First-principles data

Compound	System	Theory	Remark	Result
single Ta adatom on suspended single-layer 1H-MoS2 in which one vertical S pair is replaced by O	adatom binding site, substrate supercell of 81 atoms	r²SCAN+rVV10	-	HOMO level, with the atom-side vacuum level as zero -4.69 eV; lowest unoccupied eigenvalue aligned to the electrostatic vacuum potential on the atom's side -4.30 eV
one Mn atom on free-standing monolayer 1H-WS2 with O in place of one S of the upper face	where it lands from above, in a periodic sheet of 81 atoms	HSE06+rVV10 on r²SCAN+rVV10 geometries	-	HOMO level, with the atom-side vacuum level as zero -4.18 eV; lowest unoccupied eigenvalue aligned to the electrostatic vacuum potential on the atom's side -3.80 eV
one Ir atom on free-standing monolayer h-BN with a single B vacancy whose 3 rim atoms are replaced by O	where it lands, in a periodic sheet of 71 atoms	r²SCAN+rVV10	-	HOMO level, with the atom-side vacuum level as zero -4.65 eV; lowest unoccupied eigenvalue aligned to the electrostatic vacuum potential on the atom's side -3.20 eV
one Cr atom on free-standing monolayer 1H-WS2 with one W vacancy	where it lands, in a periodic sheet of 80 atoms	r²SCAN+rVV10	-	HOMO level, with the atom-side vacuum level as zero -5.94 eV; lowest unoccupied eigenvalue aligned to the electrostatic vacuum potential on the atom's side -4.47 eV
1H-MoS2 monolayer, free-standing, with two side-by-side S vacancies in the upper S plane and one Rh atom	deposited from above, final relaxed position, 79 atoms in the periodic sheet	HSE06+rVV10 on r²SCAN+rVV10 geometries	-	HOMO level, with the atom-side vacuum level as zero -6.01 eV; lowest unoccupied eigenvalue aligned to the electrostatic vacuum potential on the atom's side -4.59 eV
one Bi atom on free-standing monolayer 1H-MoS2 with a 21.8° tilt boundary of pentagons and heptagons, with Mo-Mo bonds	where it lands, in a periodic sheet of 120 atoms	r²SCAN+rVV10	the cell has a second, opposite boundary	HOMO level, with the atom-side vacuum level as zero -5.24 eV; lowest unoccupied eigenvalue aligned to the electrostatic vacuum potential on the atom's side -4.99 eV
single Mg atom on freestanding 1H-phase WSe2 monolayer with two Se vacancies on opposite faces at nearest sites	adatom binding site, substrate supercell of 79 atoms	r²SCAN+rVV10	-	HOMO level, with the atom-side vacuum level as zero -4.46 eV; lowest unoccupied eigenvalue aligned to the electrostatic vacuum potential on the atom's side -3.72 eV
one Li atom on free-standing monolayer 1H-WSe2 with a vacancy of one W and three of its Se neighbours (cut from the upper face)	where it lands from above, in a periodic sheet of 77 atoms	HSE06+rVV10 on r²SCAN+rVV10 geometries	-	HOMO level, with the atom-side vacuum level as zero -5.14 eV; lowest unoccupied eigenvalue aligned to the electrostatic vacuum potential on the atom's side -4.47 eV
single Re adatom on a free-standing pristine 1T-HfS2 monolayer	adatom binding site, substrate supercell of 48 atoms	HSE06+rVV10 on r²SCAN+rVV10 geometries	-	HOMO level, with the atom-side vacuum level as zero -5.76 eV; lowest unoccupied eigenvalue aligned to the electrostatic vacuum potential on the atom's side -4.85 eV
single Ir atom on suspended 1H-MoS2 monolayer with a 21.8° 5-7 tilt grain boundary having Mo-Mo bonds	adatom binding site, substrate supercell of 120 atoms	r²SCAN+rVV10	the cell has a second, opposite boundary; the spin state depends on the k-mesh	HOMO level, with the atom-side vacuum level as zero -5.42 eV; lowest unoccupied eigenvalue aligned to the electrostatic vacuum potential on the atom's side -5.24 eV
1H-WSe2 monolayer, free-standing, with two side-by-side Se vacancies in the upper Se plane and one Mn atom	deposited from above, final relaxed position, 79 atoms in the periodic sheet	r²SCAN+rVV10	-	HOMO level, with the atom-side vacuum level as zero -5.13 eV; lowest unoccupied eigenvalue aligned to the electrostatic vacuum potential on the atom's side -4.00 eV
Mg single atom on pristine GaS monolayer, free-standing	adatom binding site, substrate supercell of 64 atoms	r²SCAN+rVV10	-	HOMO level, with the atom-side vacuum level as zero -4.76 eV; lowest unoccupied eigenvalue aligned to the electrostatic vacuum potential on the atom's side -3.68 eV
single Bi atom on freestanding 1H-phase WS2 monolayer with two S vacancies on opposite faces at nearest sites	adatom binding site, substrate supercell of 79 atoms	HSE06+rVV10 on r²SCAN+rVV10 geometries	-	HOMO level, with the atom-side vacuum level as zero -5.72 eV; lowest unoccupied eigenvalue aligned to the electrostatic vacuum potential on the atom's side -5.00 eV
one Rh atom on free-standing monolayer 1T-SnS2 with two S vacancies, one in each face and as close as they can be	where it lands, in a periodic sheet of 46 atoms	r²SCAN+rVV10	-	HOMO level, with the atom-side vacuum level as zero -5.90 eV; lowest unoccupied eigenvalue aligned to the electrostatic vacuum potential on the atom's side -5.38 eV
one Li atom on free-standing monolayer 1T-PtS2 with one S vacancy in the upper face	where it lands from above, in a periodic sheet of 47 atoms	HSE06+rVV10 on r²SCAN+rVV10 geometries	-	HOMO level, with the atom-side vacuum level as zero -5.59 eV; lowest unoccupied eigenvalue aligned to the electrostatic vacuum potential on the atom's side -4.52 eV
single Mn atom on freestanding 1T-SnS2 monolayer with one S vacancy in the top S layer	deposited from above, final relaxed position, 47 atoms in the periodic sheet	HSE06+rVV10 on r²SCAN+rVV10 geometries	-	HOMO level, with the atom-side vacuum level as zero -5.77 eV; lowest unoccupied eigenvalue aligned to the electrostatic vacuum potential on the atom's side -4.64 eV
single Y atom on bicrystalline freestanding monolayer h-BN, 21.8° tilt boundary, 5-7 ring structure with B-B bonds	deposited from above, final relaxed position, 96 atoms in the periodic sheet	r²SCAN+rVV10	the cell has a second, opposite boundary	HOMO level, with the atom-side vacuum level as zero -3.32 eV; lowest unoccupied eigenvalue aligned to the electrostatic vacuum potential on the atom's side -2.34 eV
1H-WSe2 monolayer, free-standing, with two side-by-side Se vacancies in the upper Se plane and one Ta atom	deposited from above, final relaxed position, 79 atoms in the periodic sheet	HSE06+rVV10 on r²SCAN+rVV10 geometries	-	HOMO level, with the atom-side vacuum level as zero -4.73 eV; lowest unoccupied eigenvalue aligned to the electrostatic vacuum potential on the atom's side -3.93 eV
single Sb atom on suspended single-layer 1H-MoS2 with one V_S in the top face	deposited from above, final relaxed position, 80 atoms in the periodic sheet	HSE06+rVV10 on r²SCAN+rVV10 geometries	-	HOMO level, with the atom-side vacuum level as zero -6.21 eV; lowest unoccupied eigenvalue aligned to the electrostatic vacuum potential on the atom's side -5.54 eV
single W atom on freestanding 1H-phase WS2 monolayer with two S vacancies on opposite faces at nearest sites	adatom binding site, substrate supercell of 79 atoms	r²SCAN+rVV10	-	HOMO level, with the atom-side vacuum level as zero -5.02 eV; lowest unoccupied eigenvalue aligned to the electrostatic vacuum potential on the atom's side -4.23 eV
one Pt atom on free-standing monolayer h-BN with a single B vacancy, at 4% biaxial tension	adatom binding site, substrate supercell of 71 atoms	r²SCAN+rVV10	-	HOMO level, with the atom-side vacuum level as zero -4.52 eV; lowest unoccupied eigenvalue aligned to the electrostatic vacuum potential on the atom's side -3.99 eV
1H-WS2 monolayer, free-standing, with two side-by-side S vacancies in the upper S plane and one Cu atom	deposited from above, final relaxed position, 79 atoms in the periodic sheet	HSE06+rVV10 on r²SCAN+rVV10 geometries	-	HOMO level, with the atom-side vacuum level as zero -5.20 eV; lowest unoccupied eigenvalue aligned to the electrostatic vacuum potential on the atom's side -4.42 eV
single Ag atom on bicrystalline freestanding monolayer h-BN, 21.8° tilt boundary, 5-7 ring structure with B-B bonds	deposited from above, final relaxed position, 96 atoms in the periodic sheet	HSE06+rVV10 on r²SCAN+rVV10 geometries	the cell has a second, opposite boundary	HOMO level, with the atom-side vacuum level as zero -4.42 eV; lowest unoccupied eigenvalue aligned to the electrostatic vacuum potential on the atom's side -3.16 eV
one Pt atom on defect-free freestanding single-layer 1H-MoSe2	adatom binding site, substrate supercell of 81 atoms	r²SCAN+rVV10	-	HOMO level, with the atom-side vacuum level as zero -5.45 eV; lowest unoccupied eigenvalue aligned to the electrostatic vacuum potential on the atom's side -3.92 eV
one Ga atom on free-standing monolayer 1H-MoS2 with a vacancy of one Mo and all its six S neighbours	where it lands, in a periodic sheet of 74 atoms	HSE06+rVV10 on r²SCAN+rVV10 geometries	-	HOMO level, with the atom-side vacuum level as zero -6.22 eV; lowest unoccupied eigenvalue aligned to the electrostatic vacuum potential on the atom's side -5.36 eV
one Ir atom on free-standing pristine monolayer 1H-WSe2	where it lands, in a periodic sheet of 81 atoms	r²SCAN+rVV10	-	HOMO level, with the atom-side vacuum level as zero -4.88 eV; lowest unoccupied eigenvalue aligned to the electrostatic vacuum potential on the atom's side -4.50 eV
one W atom on free-standing monolayer 1H-MoSe2 with two neighbouring empty Se columns	where it lands, in a periodic sheet of 77 atoms	HSE06+rVV10 on r²SCAN+rVV10 geometries	-	HOMO level, with the atom-side vacuum level as zero -5.33 eV; lowest unoccupied eigenvalue aligned to the electrostatic vacuum potential on the atom's side -4.52 eV
one Pd atom on free-standing monolayer 1H-MoS2 with Nb in place of one Mo	where it lands, in a periodic sheet of 81 atoms	r²SCAN+rVV10	-	HOMO level, with the atom-side vacuum level as zero -5.78 eV; lowest unoccupied eigenvalue aligned to the electrostatic vacuum potential on the atom's side -5.51 eV
free-standing monolayer h-BN with a single B vacancy, at 2% biaxial tension	71 atoms per periodic cell of the layer	r²SCAN+rVV10	-	HOMO energy relative to the vacuum level -6.12 eV; lowest unoccupied molecular orbital (LUMO) energy with respect to vacuum -4.80 eV
single Mg atom on freestanding 1H-phase MoSe2 monolayer with two Se vacancies on opposite faces at nearest sites	adatom binding site, substrate supercell of 79 atoms	r²SCAN+rVV10	-	HOMO level, with the atom-side vacuum level as zero -4.75 eV; lowest unoccupied eigenvalue aligned to the electrostatic vacuum potential on the atom's side -4.07 eV
isolated Ta atom on defective free-standing ML GaS (one V_S, upper face)	deposited from above, final relaxed position, 63 atoms in the periodic sheet	r²SCAN+rVV10	-	HOMO level, with the atom-side vacuum level as zero -5.43 eV; lowest unoccupied eigenvalue aligned to the electrostatic vacuum potential on the atom's side -4.07 eV
single Nb atom on suspended 1H-MoS2 monolayer with a 21.8° 5-7 tilt grain boundary having Mo-Mo bonds	adatom binding site, substrate supercell of 120 atoms	HSE06+rVV10 on r²SCAN+rVV10 geometries	the cell has a second, opposite boundary	HOMO level, with the atom-side vacuum level as zero -5.69 eV; lowest unoccupied eigenvalue aligned to the electrostatic vacuum potential on the atom's side -4.93 eV